Relaxed structures from a DFT study of these cases:
- an O vacancy with added 2 H near the interface of Al2O3 on GaN(0001)
- an O vacancy near the interface of Al2O3 on GaN(0001)

They can include metastable forms and reference structures, such as a clean host or a free molecule. Learned potentials proposed many of the starting structures, and made any amorphous part.

A periodic cell (Al52Ga75H6N75O78), relaxed in HSE06:
286
Lattice="11.4785 0 0 -0.4415 11.47 0 -0.3313 -0.3754 23.6772" pbc="T T T"
N 7.859 5.502 0.04
N 0.79 10.094 0.035
N 8.74 2.461 0.115
N 2.524 4.008 0.088
N 10.955 4.792 0.125
N 6.961 8.557 0.149
N 6.539 0.176 0.234
N 0.338 1.692 0.196
N 4.747 6.269 0.164
N 3.903 9.371 0.185
N 1.684 7.066 0.253
N 10.044 7.835 0.285
N 9.152 10.889 0.281
Ga 5.161 1.488 0.677
Ga 2.16 2.197 0.71
Ga 7.354 3.742 0.675
Ga 2.544 10.631 0.743
Ga 10.477 3.014 0.77
Ga 4.313 4.475 0.753
Ga 1.225 5.249 0.806
Ga 9.576 6.008 0.802
Ga 6.554 6.754 0.77
Ga 3.482 7.577 0.817
Ga 0.342 8.361 0.829
Ga 5.668 9.831 0.825
Ga 10.964 11.341 0.795
Ga 8.301 0.735 0.852
Ga 8.684 9.083 0.882
N 5.194 1.448 2.666
N 2.123 2.207 2.677
N 10.513 2.978 2.721
N 7.404 3.734 2.675
N 4.316 4.495 2.715
N 1.238 5.268 2.746
N 6.538 6.789 2.73
N 2.549 10.627 2.707
N 10.964 11.378 2.736
N 8.298 0.696 2.777
N 9.621 6.018 2.752
N 3.446 7.566 2.754
N 0.363 8.334 2.764
N 8.732 9.092 2.804
N 5.656 9.857 2.761
Ga 3.442 0.94 3.346
Ga 5.648 3.221 3.336
Ga 6.516 0.189 3.365
Ga 0.365 1.701 3.358
Ga 8.737 2.49 3.367
Ga 2.56 3.982 3.366
Ga 10.953 4.755 3.388
Ga 7.849 5.503 3.361
Ga 4.771 6.277 3.361
Ga 1.683 7.049 3.397
Ga 10.07 7.806 3.388
Ga 6.965 8.569 3.403
Ga 3.877 9.36 3.372
Ga 0.805 10.115 3.4
Ga 9.191 10.885 3.392
N 6.534 0.183 5.313
N 3.442 0.938 5.305
N 0.37 1.694 5.314
N 8.76 2.474 5.322
N 5.658 3.228 5.297
N 2.56 3.988 5.325
N 10.965 4.753 5.341
N 7.865 5.518 5.314
N 4.775 6.291 5.314
N 1.684 7.044 5.344
N 10.084 7.807 5.336
N 6.984 8.584 5.344
N 3.881 9.355 5.322
N 0.803 10.106 5.344
N 9.208 10.879 5.337
Ga 8.311 0.68 5.943
Ga 5.204 1.45 5.95
Ga 7.423 3.738 5.95
Ga 4.333 4.504 5.941
Ga -0.065 -0.082 5.988
Ga 2.125 2.206 5.977
Ga 10.533 2.965 5.972
Ga 1.248 5.264 5.998
Ga 9.631 6.024 5.963
Ga 6.543 6.793 5.956
Ga 3.452 7.566 5.961
Ga 0.366 8.321 5.99
Ga 8.766 9.09 5.965
Ga 5.651 9.867 5.95
Ga 2.564 10.63 5.975
N -0.042 -0.091 7.944
N 8.328 0.664 7.889
N 5.202 1.451 7.897
N 2.128 2.208 7.938
N 10.557 2.954 7.93
N 7.439 3.736 7.899
N 4.34 4.519 7.888
N 9.636 6.02 7.911
N 6.557 6.807 7.902
N 3.453 7.572 7.91
N 0.376 8.314 7.945
N 8.793 9.087 7.912
N 5.656 9.873 7.892
N 2.559 10.631 7.924
N 1.252 5.265 7.97
Ga 6.55 0.192 8.522
Ga 8.774 2.445 8.508
Ga 5.657 3.238 8.516
Ga 7.872 5.526 8.546
Ga 4.786 6.304 8.529
Ga 7.005 8.613 8.499
Ga 3.888 9.362 8.544
Ga 3.446 0.935 8.582
Ga 0.386 1.673 8.627
Ga 2.603 3.983 8.57
Ga 10.939 4.751 8.576
Ga 1.709 7.062 8.595
Ga 10.093 7.787 8.579
Ga 0.818 10.085 8.613
Ga 9.226 10.876 8.558
N 8.794 2.439 10.435
N 5.66 3.255 10.444
N 7.027 8.661 10.427
N 6.55 0.224 10.459
N 3.428 0.939 10.544
N 2.639 3.979 10.532
N 10.916 4.748 10.542
N 7.85 5.525 10.511
N 4.808 6.335 10.465
N 10.098 7.753 10.536
N 3.881 9.38 10.475
N 9.26 10.879 10.501
N 0.393 1.642 10.635
N 1.73 7.049 10.58
N 0.833 10.027 10.581
Ga 7.447 3.702 10.997
Ga 1.279 5.233 11.041
Ga 5.667 9.911 11.036
Ga 8.329 0.665 11.145
Ga 5.212 1.482 11.095
Ga 10.515 2.935 11.111
Ga 6.554 6.869 11.053
Ga 8.803 9.11 11.073
Ga 2.159 2.231 11.235
Ga 4.405 4.582 11.178
Ga 3.518 7.583 11.186
Ga 2.571 10.621 11.205
Ga 9.57 6.016 11.263
Ga 0.361 8.246 11.251
Ga -0.482 11.279 11.282
H 3.217 5.81 12.562
H 8.412 0.599 12.684
O 7.515 3.224 12.807
O 0.925 5.052 12.836
O 6.569 7.428 12.805
H 3.833 7.944 12.752
O 5.065 1.66 12.934
O 9.074 8.976 12.912
O 5.388 10.009 12.859
O 5.106 4.553 12.952
O 1.897 2.551 13.1
O 10.447 2.949 13.069
O 9.014 6.14 13.116
O -0.241 10.743 13.091
O 2.575 10.894 13.1
O 0.216 7.893 13.174
Al 5.891 3.095 13.566
Al 8.142 7.683 13.646
Al 0.474 3.619 13.796
Al 5.323 8.404 13.811
Al 8.848 2.834 13.881
Al 0.798 6.399 13.947
Al 4.236 10.98 13.856
Al 3.972 5.575 14.029
Al 10.567 9.237 14.046
Al 1.135 11.186 14.298
Al 2.731 2.531 14.681
O 8.652 1.312 14.791
O 2.347 6.254 14.809
O -0.349 5.27 14.857
Al 9.288 5.732 14.902
O 4.994 6.827 14.861
O 6.929 8.603 14.856
O 4.22 9.431 14.904
O 3.861 3.929 15.031
O 5.536 0.414 15.086
O 9.584 7.614 15.103
O 0.39 0.799 15.19
O 6.563 2.941 15.22
O 8.934 3.996 15.159
O 0.698 9.69 15.239
O 9.416 10.22 15.216
O 3.025 0.871 15.251
Al 10.127 0.462 15.41
O 1.215 3.192 15.417
Al 7.019 1.145 15.63
O 7.46 5.906 15.609
Al 6.412 7.263 16.049
Al 7.936 9.607 15.959
Al 7.421 4.199 16.269
Al 4.487 0.85 16.508
Al 2.316 6.515 16.547
Al -0.233 5.036 16.644
Al 4.007 9.16 16.595
O 7.264 11.082 16.584
Al 0.554 1.957 16.67
Al 4.295 4.059 16.76
O 2.503 8.248 16.836
O 10.296 1.373 16.897
Al 0.937 9.183 16.899
O 9.65 5.811 16.959
O 0.674 6.43 17.032
Al 9.582 7.6 17.03
O 7.922 8.242 17.085
O 6.137 1.432 17.236
O 3.807 2.429 17.238
O 5.24 7.995 17.269
O 5.894 4.558 17.367
O 10.736 8.911 17.426
O 3.939 10.743 17.436
O -0.132 3.519 17.535
O 3.198 5.29 17.466
O 8.459 3.797 17.76
Al 9.556 2.468 18.046
Al 7.144 0.364 18.101
O 1.496 1.414 18.123
O 1.53 9.889 18.488
Al 9.026 5.351 18.692
O 8.473 1.201 18.788
Al 3.274 2.341 18.941
O 9.68 7.225 18.99
Al 5.042 7.679 19.019
Al 10.252 9.312 19.116
Al 1.511 0.003 19.228
Al 5.871 4.649 19.212
O 5.88 10.781 19.242
O 2.103 3.692 19.331
Al 4.059 10.652 19.337
O -0.65 11.029 19.322
Al 0.279 3.476 19.409
Al 2.905 5.338 19.395
O 4.636 6.022 19.444
O 3.722 8.813 19.4
O 8.661 10.125 19.357
O 10.545 2.194 19.538
O 10.671 4.96 19.456
O 1.662 6.658 19.501
O 3.384 0.625 19.576
Al 9.839 0.505 19.693
O 4.779 3.284 19.661
O 7.519 5.197 19.709
Al 1.919 8.459 19.651
Al -0.213 6.67 19.794
O 6.46 8.096 19.911
Al 7.092 9.678 19.858
O 0.094 8.51 20.07
O 1.569 -0.258 21.141
O 6.72 2.106 21.35
O 0.53 3.641 21.317
O 3.038 5.131 21.309
O 3.952 10.628 21.306
O 9.296 0.625 21.423
O 5.794 4.774 21.53
O 10.767 6.325 21.547
O 2.023 8.675 21.466
O 3.395 2.291 21.557
Al 5.225 2.949 21.561
O 8.954 3.862 21.592
O 7.228 9.747 21.626
Al 3.157 0.466 21.682
Al 7.593 5.129 21.657
O 8.005 6.924 21.718
O 4.815 7.652 21.749
O 10.016 9.266 21.74
Al 0.462 9.607 21.765
Al 8.334 2.139 21.905
Al 2.228 3.646 21.881
Al 10.597 4.532 21.92
Al 6.613 8.066 21.886
Al 4.47 5.903 21.977
Al 3.65 9.014 22.007
Al 9.616 7.528 22.136
Al 8.746 10.472 22.141
H 6.244 -0.228 22.893
H -0.012 1.297 22.855
H 1.348 6.715 22.912
N 3.093 0.516 23.655
N 5.257 2.87 23.656

A periodic cell (Al52Ga75H6N75O78, charge +1, net moment 1 μB), relaxed in HSE06:
286
Lattice="11.4785 0 0 -0.4415 11.47 0 -0.3313 -0.3754 23.6772" pbc="T T T"
N 7.859 5.501 0.039
N 0.792 10.092 0.038
N 8.739 2.459 0.115
N 2.525 4.005 0.091
N 10.955 4.789 0.129
N 6.54 0.174 0.235
N 0.337 1.69 0.196
N 4.75 6.268 0.163
N 6.961 8.557 0.151
N 3.903 9.367 0.188
N 1.685 7.064 0.255
N 10.046 7.834 0.286
N 9.154 10.888 0.284
Ga 5.162 1.486 0.676
Ga 2.158 2.194 0.71
Ga 7.355 3.741 0.674
Ga 2.544 10.629 0.745
Ga 10.476 3.011 0.77
Ga 4.313 4.473 0.752
Ga 1.225 5.247 0.806
Ga 9.576 6.007 0.801
Ga 6.555 6.754 0.77
Ga 3.483 7.574 0.818
Ga 0.343 8.358 0.831
Ga 5.669 9.83 0.826
Ga 10.965 11.341 0.797
Ga 8.302 0.733 0.852
Ga 8.685 9.083 0.881
N 5.192 1.448 2.665
N 2.12 2.206 2.677
N 10.51 2.976 2.721
N 7.402 3.733 2.675
N 4.314 4.495 2.715
N 1.235 5.268 2.747
N 6.536 6.79 2.73
N 2.547 10.627 2.709
N 10.961 11.379 2.738
N 8.296 0.696 2.778
N 9.618 6.019 2.751
N 3.444 7.566 2.756
N 0.361 8.334 2.766
N 8.73 9.093 2.804
N 5.654 9.858 2.763
Ga 3.44 0.941 3.341
Ga 5.647 3.221 3.332
Ga 6.515 0.19 3.361
Ga 0.361 1.701 3.356
Ga 8.735 2.489 3.365
Ga 2.557 3.981 3.359
Ga 10.949 4.754 3.382
Ga 7.847 5.503 3.357
Ga 4.77 6.277 3.357
Ga 1.68 7.049 3.392
Ga 10.065 7.806 3.383
Ga 6.964 8.57 3.398
Ga 3.875 9.36 3.368
Ga 0.802 10.117 3.395
Ga 9.188 10.886 3.391
N 6.53 0.186 5.312
N 3.438 0.942 5.302
N 0.364 1.696 5.316
N 8.756 2.474 5.324
N 5.655 3.228 5.297
N 2.556 3.987 5.321
N 10.957 4.752 5.338
N 7.861 5.52 5.312
N 4.77 6.293 5.315
N 1.677 7.046 5.345
N 10.075 7.809 5.334
N 6.98 8.587 5.343
N 3.877 9.359 5.325
N 0.796 10.11 5.34
N 9.201 10.882 5.34
Ga 8.305 0.682 5.944
Ga 5.2 1.45 5.943
Ga 7.421 3.74 5.942
Ga 4.328 4.503 5.927
Ga 6.542 6.796 5.944
Ga 3.446 7.569 5.948
Ga 5.651 9.872 5.94
Ga -0.073 -0.079 5.984
Ga 2.119 2.207 5.97
Ga 10.527 2.966 5.968
Ga 1.239 5.26 5.979
Ga 9.626 6.026 5.956
Ga 0.355 8.327 5.974
Ga 8.76 9.093 5.962
Ga 2.555 10.637 5.961
N -0.052 -0.087 7.945
N 8.317 0.668 7.897
N 5.196 1.451 7.897
N 2.12 2.211 7.938
N 10.549 2.955 7.933
N 7.436 3.741 7.897
N 4.332 4.517 7.881
N 9.629 6.024 7.912
N 6.553 6.813 7.898
N 3.443 7.579 7.913
N 0.358 8.323 7.931
N 8.783 9.091 7.916
N 5.656 9.882 7.89
N 2.545 10.643 7.915
N 1.237 5.258 7.956
Ga 6.542 0.199 8.529
Ga 8.768 2.449 8.505
Ga 5.658 3.236 8.493
Ga 7.865 5.532 8.538
Ga 4.786 6.3 8.492
Ga 1.676 7.057 8.542
Ga 6.999 8.617 8.497
Ga 3.884 9.388 8.497
Ga 3.44 0.942 8.578
Ga 0.379 1.675 8.623
Ga 2.592 3.985 8.551
Ga 10.926 4.751 8.569
Ga 10.082 7.792 8.573
Ga 0.808 10.089 8.602
Ga 9.217 10.881 8.558
N 8.787 2.446 10.44
N 5.668 3.258 10.426
N 4.789 6.336 10.449
N 7.015 8.662 10.435
N 3.877 9.422 10.447
N 6.533 0.23 10.48
N 3.422 0.947 10.545
N 2.631 3.992 10.526
N 7.834 5.54 10.508
N 1.693 7.04 10.532
N 10.088 7.756 10.535
N 9.248 10.884 10.508
N 0.389 1.645 10.635
N 10.903 4.751 10.551
N 0.826 10.026 10.576
Ga 3.473 7.633 10.946
Ga 7.449 3.714 10.988
Ga 1.25 5.23 11.015
Ga 5.665 9.914 11.039
Ga 8.321 0.673 11.145
Ga 5.198 1.498 11.115
Ga 10.51 2.933 11.114
Ga 4.412 4.556 11.095
Ga 6.54 6.878 11.057
Ga 8.797 9.114 11.075
Ga 2.155 2.236 11.235
Ga 0.349 8.249 11.246
Ga 2.551 10.64 11.202
Ga 9.556 6.023 11.261
Ga -0.489 11.28 11.28
H 8.382 0.635 12.687
H 3.583 7.557 12.677
O 7.473 3.314 12.816
O 1.078 5.063 12.849
H 3.395 6.509 12.81
O 6.569 7.412 12.826
O 4.999 1.791 12.926
O 4.936 4.626 12.932
O 9.08 8.967 12.913
O 5.325 9.923 12.862
O 1.901 2.537 13.097
O 10.448 2.986 13.065
O 9.023 6.129 13.121
O -0.239 10.732 13.086
O 2.568 10.861 13.104
O 0.24 7.878 13.173
Al 5.839 3.185 13.573
Al 8.168 7.666 13.655
Al 0.5 3.629 13.794
Al 8.828 2.858 13.865
Al 5.422 8.401 13.895
Al 4.191 10.88 13.902
Al 0.823 6.396 13.966
Al 10.577 9.229 14.052
Al 4.016 5.566 14.206
Al 1.125 11.183 14.298
Al 2.759 2.509 14.667
O 8.646 1.321 14.762
O -0.325 5.245 14.829
Al 9.301 5.721 14.915
O 2.378 6.224 14.851
O 5.044 6.838 14.917
O 6.974 8.603 14.878
O 4.226 9.366 14.936
O 5.53 0.39 15.041
O 3.914 3.908 15.076
O 9.607 7.608 15.102
O 0.394 0.808 15.173
O 3.032 0.845 15.244
O 6.558 2.958 15.205
O 8.942 3.99 15.165
O 0.708 9.682 15.239
O 9.437 10.227 15.211
Al 10.127 0.478 15.389
O 1.253 3.189 15.412
Al 7.01 1.141 15.59
O 7.474 5.901 15.62
Al 7.981 9.61 15.979
Al 6.484 7.275 16.127
Al 7.429 4.19 16.281
Al 4.493 0.831 16.5
Al -0.222 5.012 16.631
Al 2.316 6.501 16.599
Al 4.017 9.133 16.644
O 7.268 11.076 16.563
Al 0.567 1.953 16.666
Al 4.317 4.02 16.822
O 10.3 1.377 16.878
O 9.665 5.791 16.936
O 2.504 8.233 16.854
Al 0.942 9.186 16.905
O 0.659 6.429 17.004
Al 9.617 7.578 17.044
O 7.946 8.223 17.087
O 6.143 1.421 17.196
O 3.81 2.393 17.254
O 5.266 7.99 17.305
O 5.912 4.549 17.392
O 10.739 8.915 17.426
O 3.949 10.734 17.434
O -0.112 3.507 17.528
O 3.207 5.266 17.484
O 8.471 3.791 17.762
Al 9.561 2.456 18.039
Al 7.147 0.36 18.08
O 1.496 1.401 18.122
O 1.532 9.886 18.488
Al 9.039 5.336 18.693
O 8.476 1.191 18.772
Al 3.273 2.325 18.958
O 9.691 7.2 18.969
Al 5.049 7.675 19.056
Al 10.26 9.318 19.12
Al 1.514 -0.003 19.234
Al 5.882 4.648 19.247
O 5.885 10.786 19.233
O 2.105 3.679 19.339
O 8.662 10.118 19.345
Al 4.067 10.65 19.349
O -0.648 11.028 19.326
Al 0.283 3.465 19.412
O 10.685 4.95 19.445
Al 2.913 5.322 19.417
O 3.723 8.813 19.394
O 10.546 2.188 19.53
O 4.639 6.018 19.459
O 1.669 6.649 19.485
O 3.384 0.612 19.581
Al 9.838 0.501 19.693
O 4.774 3.283 19.657
O 7.535 5.197 19.713
Al 1.921 8.454 19.652
Al -0.208 6.658 19.795
O 6.474 8.103 19.922
Al 7.095 9.691 19.869
O 0.094 8.497 20.064
O 1.571 -0.265 21.144
O 6.722 2.104 21.343
O 0.53 3.632 21.319
O 3.039 5.124 21.316
O 3.957 10.621 21.309
O 9.296 0.623 21.419
O 5.8 4.77 21.516
O 10.766 6.317 21.542
O 2.024 8.669 21.465
O 3.396 2.284 21.554
Al 5.226 2.941 21.569
O 8.958 3.858 21.593
O 7.232 9.754 21.633
Al 3.158 0.459 21.689
Al 7.602 5.13 21.662
O 8.01 6.925 21.721
O 4.817 7.651 21.743
O 10.021 9.265 21.735
Al 0.465 9.604 21.772
Al 8.334 2.136 21.905
Al 2.226 3.637 21.886
Al 10.599 4.525 21.927
Al 6.62 8.069 21.891
Al 4.475 5.9 21.977
Al 3.65 9.009 22.013
Al 9.621 7.526 22.138
Al 8.754 10.473 22.146
H 6.246 -0.231 22.894
H -0.013 1.295 22.855
H 1.349 6.713 22.914
N 3.093 0.513 23.657
N 5.258 2.869 23.653
